DFT results

PBEsol gives AlIn3Ga4O12 [P-3m1] (remark: doubtful: it includes the strain energy of another functional's geometry) a ΔE_mix vs. P63/mmc InGaO₃ and P63/mmc AlGaO₃ of 16.64 meV atom⁻¹.